Computed values

Compound; Case; Theory; Remark; Thermochemical threshold Eth(0 K) [eV]
gas-phase CO⁺ formation via e⁻ + Rh(SiH3)(CO)2 → Rh(SiH3)(CO) + CO⁺ + 2e⁻; -; CCSD(T)//ωB97X-D3(BJ); not checked against measurements; 15.50
the gas-phase dissociative ionization e⁻ + CoCp(CO) → CoCp⁺ + CO + 2 e⁻; -; ωB97M-V//ωB97X-D3(BJ); "not checked against measurements; unsure, as CCSD(T) disagrees"; 8.48
gas-phase electron-impact dissociative ionization e + IrO2I → IrO2⁺ + I + 2e; -; PBE0-D3(BJ)//ωB97X-D3(BJ); "not checked against measurements; includes a large, rough spin-orbit shift"; 13.20
gas-phase dissociative electron attachment e⁻ + SbH2(NHMe) → SbH2 + NHMe⁻; -; ωB97M-V//ωB97X-D3(BJ); not checked against measurements; 1.89
dissociative electron ionisation of an isolated CF2BrI molecule giving neutral CF2I, Br⁺ and 2 outgoing electrons; -; CCSD(T)//ωB97X-D3(BJ); -; 14.34
F atom elimination from C2F3I upon gas-phase electron capture to leave the CFICF⁻ anion; parent molecule: trifluoroiodoethylene; CCSD(T)//ωB97X-D3(BJ); not checked against measurements; 2.66
gas-phase ion-pair formation e⁻ + V(OiPr)3 → V(OiPr)2⁻ + OiPr⁺ (rearranged) + e⁻; -; ωB97M-V//ωB97X-D3(BJ); not checked against measurements; 8.63
the gas-phase dissociative electron attachment e⁻ + RuO2I → RuO2 + I⁻; -; B2GP-PLYP-D3(BJ)//ωB97X-D3(BJ); not checked against measurements; -0.40
gas-phase DEA channel Ru(NH2)2 + e⁻ → Ru(NH2) + NH2⁻; -; PBE0-D3(BJ)//ωB97X-D3(BJ); "not checked against measurements; a ground state's spin is unsure"; 2.57
the gas-phase dissociative electron attachment e⁻ + HfBr2 → HfBr + Br⁻; -; B2GP-PLYP-D3(BJ)//ωB97X-D3(BJ); "not checked against measurements; spin-contaminated"; 1.41
gas-phase ion-pair formation e⁻ + iBu → Me2C=CH2⁺ + H⁻ + e⁻; parent molecule: isobutyl radical; B2GP-PLYP-D3(BJ)//ωB97X-D3(BJ); not checked against measurements; 9.70
electron-induced heterolysis SnH2(OH)2 → SnH2(OH)⁺ + OH⁻ in the gas phase; -; PBE0-D3(BJ)//ωB97X-D3(BJ); not checked against measurements; 9.71
dissociative electron ionisation of an isolated BiCl3 molecule giving neutral BiCl2, Cl⁺ and 2 outgoing electrons; -; ωB97M-V//ωB97X-D3(BJ); not checked against measurements; 16.03
the gas-phase dissociative electron attachment e⁻ + CHBr → CBr⁻ + H; -; B2GP-PLYP-D3(BJ)//ωB97X-D3(BJ); "not checked against measurements; a ground state's spin is unsure"; 1.86
the gas-phase dissociative ionization e⁻ + GaMe3(PH3) → GaMe3 + PH3⁺ + 2 e⁻; -; CCSD(T)//ωB97X-D3(BJ); not checked against measurements; 10.10
the gas-phase dissociative electron attachment e⁻ + GaH → Ga⁻ + H; -; B2GP-PLYP-D3(BJ)//ωB97X-D3(BJ); "not checked against measurements; an atom's spin-orbit lowering may be too small"; 2.54
gas-phase dissociative ionization e⁻ + AlMe2(acac) → AlMe(acac) + CH3⁺ + 2 e⁻; acac: acetylacetonato; ωB97M-V//ωB97X-D3(BJ); not checked against measurements; 13.63
the gas-phase dissociative electron attachment e⁻ + LaCl2(NCO) → LaCl(NCO)⁻ + Cl; -; r²SCAN-D4//ωB97X-D3(BJ); not checked against measurements; 4.00
the gas-phase ion-pair formation e⁻ + InCl(NMe2)2 → InCl(NMe2)⁺ (as loosely held pieces) + NMe2⁻ + e⁻; -; r²SCAN-D4//ωB97X-D3(BJ); not checked against measurements; 7.03
O atom elimination from VO2(OH) upon gas-phase electron capture to leave the VO(OH)⁻ anion; -; r²SCAN-D4//ωB97X-D3(BJ); not checked against measurements; 4.78
gas-phase ion-pair formation e⁻ + Al(nPr)Cl → Al(nPr)⁺ + Cl⁻ + e⁻; -; PBE0-D3(BJ)//ωB97X-D3(BJ); not checked against measurements; 7.47
gas-phase dissociative electron attachment e⁻ + InMe2(OPh) → InMe(OPh)⁻ + CH3; -; B2GP-PLYP-D3(BJ)//ωB97X-D3(BJ); not checked against measurements; 0.39
dissociative electron ionisation of an isolated AgF2 molecule giving neutral AgF, F⁺ and 2 outgoing electrons; -; PBE0-D3(BJ)//ωB97X-D3(BJ); not checked against measurements; 19.48
the gas-phase ion-pair formation e⁻ + Ta(O)Me → TaMe⁺ + O⁻ + e⁻; -; r²SCAN-D4//ωB97X-D3(BJ); not checked against measurements; 13.48
the gas-phase dissociative ionization e⁻ + ZrF4(C2H4) → ZrF3(C2H4)⁺ + F + 2 e⁻; -; B2GP-PLYP-D3(BJ)//ωB97X-D3(BJ); not checked against measurements; 13.08
gas-phase dissociative electron attachment e⁻ + Ru(allyl)Cl(CO)3 → RuCl(CO)3⁻ + allyl; -; PBE0-D3(BJ)//ωB97X-D3(BJ); not checked against measurements; -0.30
the gas-phase ion-pair formation e⁻ + BH2(CO) → BH(CO)⁺ + H⁻ + e⁻; -; CCSD(T)//ωB97X-D3(BJ); not checked against measurements; 12.29
the gas-phase ion-pair formation e⁻ + GeH2(SiH3) → GeH2⁻ + SiH3⁺ + e⁻; -; PBE0-D3(BJ)//ωB97X-D3(BJ); not checked against measurements; 9.22
the gas-phase ion-pair formation e⁻ + CF3C≡CF → CF3CC⁺ (rearranged) + F⁻ + e⁻; parent molecule: tetrafluoropropyne; ωB97M-V//ωB97X-D3(BJ); not checked against measurements; 12.26
gas-phase dissociative attachment (e + TiCl4(PH3) → PH3 + TiCl4⁻); -; PBE0-D3(BJ)//ωB97X-D3(BJ); not checked against measurements; -2.59
gas-phase dissociative ionization e⁻ + Zr(OMe)4(NH3) → Zr(OMe)4 + NH3⁺ + 2 e⁻; -; PBE0-D3(BJ)//ωB97X-D3(BJ); not checked against measurements; 10.51
dissociative electron ionisation of an isolated SiF3Br molecule giving neutral SiF2Br, F⁺ and 2 outgoing electrons; -; B2GP-PLYP-D3(BJ)//ωB97X-D3(BJ); not checked against measurements; 24.12